| compound | symmetry | system | observed | theory | remark | result |
|---|---|---|---|---|---|---|
| In2Ga2PAs2Sb | Pmm2, #25 | - | - | PBEsol+D3(BJ) | - | atomic volume 25.4 A^3/atom |
| PtNi3Ti2Si2 | Pm | +1.2% uniaxial strain along [001] | - | GGA-PBE | - | N(E) within ~0.2 eV of EF 0.464 states/eV per atom; elastic strain energy 0.561 meV atom⁻¹; longitudinal stress in uniaxial tension (+) or compression (−) 1.326 GPa |
| Ni-Co-Pt-Al compound Ni2CoPtAl4 | P4/mmm, #123 | - | - | MACE-MPA-0 (machine-learned potential) | - | heat of formation -0.72 eV/atom |
| zinc-blende GeC | F-43m | +3% biaxial strain in the (001) plane, other dimensions held | - | GW (G0W0@PBE) | - | calculated lowest direct bandgap 3.618 eV |
| CsCl-type AlRh | - | keeping the FeRh lattice | - | GGA-PBEsol | - | Voigt–Reuss–Hill shear modulus 98.77 GPa; E_VRH 257.1 GPa; elastic stiffness coefficient c11 315.5 GPa; elastic stiffness coefficient c12 166.4 GPa; elastic stiffness coefficient c44 119.3 GPa; free-carrier plasma energy averaged over all directions 4.929 eV |
| Cd3BiPAs2 | P-6m2, #187 | - | - | PET-MAD-S 1.6 (machine-learned potential) | without LO-TO splitting | highest optical phonon frequency at Γ 250 cm^-1 |
| Sc2Ge2Te5 | P-3m1, #164 | -0.8% equibiaxial strain in (0001) | - | rev-vdW-DF2 | - | atomic volume 28.2 A^3/atom |
| TaNbCN | P4/mmm, #123 | +2.4% equibiaxial strain in (001) | - | GGA-PBE | - | N(E) within ~0.2 eV of EF 0.425 states/eV per atom; ⟨vF⟩ 8.392 10⁵ m/s; elastic strain energy 28.22 meV atom⁻¹; avg. in-plane stress (+ = tension) 16.47 GPa |
| Y4Sb2Te3 | P-43m, #215 | - | - | DFT-LDA | doubtful: it includes the strain energy of another functional's geometry | heat of formation -0.71 eV/atom |
| Pb4S2SeTe | I-4m2, #119 | - | - | GGA-PBE | - | heat of formation -0.48 eV/atom |
| TaNb3N4 | P-6m2 | +1.5% biaxial strain in the (0001) plane | - | GGA-PBEsol | doubtful | N(E) within ~0.2 eV of EF 0.110 states/eV per atom |
| barium strontium tin sulfide (Ba3Sr3Sn2S2) | P-4m2, #115 | - | - | GGA-PBEsol | - | atomic volume 38.4 A^3/atom |
| zirconium chloride (ZrCl4) | P2/c, #13 | -1.2% equibiaxial strain in (010) | - | HSE06@PBE | - | calculated lowest direct bandgap 5.197 eV |
| zinc-blende ZnTe | - | - | band gap = 2.2 eV (sphalerite) | GGA-PBE | - | calculated energy gap 0.99 eV |
| scandium indium nitride (Sc2InN3) | P-3m1, #164 | - | - | DFT-LDA | - | calculated energy gap 0.68 eV |
| NaAuBr3 | C2/m | +1.12% shear strain between [001] and [010] | - | GGA-PBE | - | elastic strain energy 0.046 meV atom⁻¹; τ_shear 0.049 GPa |